a mean-field microkinetic model on optB88-vdW//rev-vdW-DF2 (worse than guessing on published processes) predicts that thermal ALD of TiSi₂ by sequential Ti(CH₃)Cl₃ and then SiH₂Cl₂ exposures on Si/Ti-terminated C54-type TiSi₂(131) (axes ordered a < b < c) (doses: 10 Pa for 2 s then 100 Pa for 10 s, with 5 s purges) (remark: this model missed its lab check; growth from the precursor alone may be false; the model has no sink for the precursor's carbon, so any that stays limits growth; saturation is unsure, as dense layers rebuild the surface; no growth of TiSi2, with solid C favoured; that may be false, as this functional puts deposition too far uphill) has a net Si deposition per ALD cycle at 400 °C of 0.00 atoms/nm² and a net Ti deposition per ALD cycle at 400 °C of 0.00 atoms/nm². a mean-field microkinetic model on r²SCAN+rVV10//rev-vdW-DF2 (worse than guessing on published processes) predicts that the three-pulse thermal ALD process for Ti₅Si₃ with TiF₄ first, Si₂Cl₆ second and H₂ third on Si- and Ti-co-terminated Ti₅Si₃(0001) (doses: 10 Pa for 2 s then 100 Pa for 10 s then 100 Pa for 10 s, with 5 s purges) (remark: this model missed its lab check; some by-products' volatility is assumed; self-limited growth, off the film's composition; the outcome rests on a by-product's vapour pressure, which is very unsure) has a net Si deposition per ALD cycle at 400 °C of 0.46 atoms/nm² and a net Ti deposition per ALD cycle at 400 °C of 0.23 atoms/nm². a mean-field microkinetic model on optB88-vdW//rev-vdW-DF2 (worse than guessing on published processes) gives thermal ALD of ZrSi2 on Si-terminated ZrSi2(021) (axes c < a < b) from ZrCp2Cl2, then SiH3N(CH3)2 (doses: 10 Pa for 2 s then 100 Pa for 10 s, with 5 s purges) (remark: this model missed its lab check; the model has no sink for the precursor's carbon, so any that stays limits growth; no growth of ZrSi2, with solid C favoured; that may be false, as this functional puts deposition too far uphill) a net Si deposition per ALD cycle at 400 °C of 0.00 atoms/nm² and a net Zr deposition per ALD cycle at 400 °C of 0.00 atoms/nm².